Calculated properties

DFT-r2SCAN gives In6P4AsSb (space group P3m1) a calculated Eg of 0.0 eV.

DFT-r2SCAN predicts that Al3PSb2 (space group I-4m2) ((110) biaxial strain, ε = +0.5%) has a strain along the (110) plane normal of -0.473 %.

PET-MAD-S 1.6 (machine-learned potential) gives Si4C3Ge (space group Pmm2) ((001) biaxial strain, ε = +2%) a cell volume per atom of 13 Å³ per atom.

AM05 predicts that GeC (germanium carbide) (space group P4_2/mnm) has a cell volume per atom of 13 Å³ per atom.

SevenNet-l3i5 (machine-learned potential) predicts that Mg3Al3Sb3SO2 (space group Cm) (remark: doubtful: the cell's symmetry or starting geometry may have kept it from a lower structure) has a ΔEf of -1.0 eV per atom.

DD-RSH-CAM gives Sb4S5 (space group P2_1) a calculated lowest direct bandgap of 2.414 eV.

DFT-PBEsol gives Ba2Mg2O2SeTe (space group P3m1) a Debye characteristic temperature from elastic data of 249.2 K.

r2SCAN+D3(BJ)-ATM+SOC predicts that FrLiCuPo2 (space group I-4m2) has a ΔEf of -0.6 eV per atom.

DFT-r2SCAN predicts that LaNiC2 (lanthanum nickel carbide) (space group Amm2) (remark: without LO-TO splitting) has a highest phonon wavenumber at q = 0 (without LO–TO splitting) of 1376 1/cm.

DFT-PBEsol predicts that Mg2SnGeN4 (space group Pmn2_1) (-1% uniaxial strain parallel to [100]) has a calculated lowest direct bandgap of 1.450 eV.

DFT-PBEsol predicts that Sr4Mn4Sn3Ge (space group I4mm) (remark: not the ground state) has a net magnetization of 1.2 μ_B/atom.

DFT-HSE06 predicts that Mg2Zn2S3Te (space group Amm2) (P = 2 GPa) has a calculated Eg of 2.0 eV.

DFT-PBEsol gives BeHg3S4 (space group I-42m) (+1% biaxial strain in the (001) plane, other dimensions held) a lowest optical phonon frequency at Γ (imaginary shown as negative) of 31.87 1/cm.

CAM-B3LYP gives Li6Cl2IBr3 (space group P1) (remark: doubtful: it includes the strain energy of another functional's geometry) a Li3ClI2–Li3ClBr2 mixing energy (Imm2 endmembers as reference) of 4.360 meV atom⁻¹.

DFT (LDA) predicts that Ti2Bi (space group I4/mmm) has a calculated Eg of 0.0 eV.

r2SCAN+D3(BJ) gives As4Se5 (space group P21/m) (at 3 GPa) a calculated lowest direct bandgap of 1.339 eV.

DFT (LDA) gives TiNi2 (space group Fd-3m) a ΔEf of -0.4 eV per atom.

EAM (force field) gives Au3Ag4 (space group Immm) (+3.6% uniaxial strain along [010]) (remark: without LO-TO splitting) a highest phonon wavenumber at q = 0 (without LO–TO splitting) of 166 1/cm.

DFT-HSE06 gives LaCu4In (space group Cmmm) a Debye characteristic temperature from elastic data of 277.1 K.

MACE-MPA-0 (machine-learned potential) predicts that PtIr2Cu3 (space group P-6m2) (remark: without LO-TO splitting) has a highest phonon wavenumber at q = 0 (without LO–TO splitting) of 213 1/cm.

GFN1-xTB (tight binding) gives ordered Ge0.2Si0.8C (space group I-4) a cell volume per atom of 11 Å³ per atom.

SOGGA predicts that Sr2Se3 (space group I4_1md) has a bulk modulus of 40 GPa.

DFT-PBEsol predicts that K3RbPd2O4 (space group Cm) has an average ε∞ of 4.414 and a mean long-wavelength refractive index of 2.101.

DFT-r2SCAN predicts that AgGaTe2 (silver gallium telluride) (space group R-3m) (keeping the InGaTe2 lattice) has a (ρλ)_ab of 15.25 10⁻¹⁶ Ω m² and a ρλ along the c-axis of 15.51 10⁻¹⁶ Ω m².